First-principles data

Compound  Symmetry  System  Theory  Calculated bandgap [eV]
stannite Cu2HgSiTe4  I-42m  at 1 GPa  evGW@r2SCAN  0.58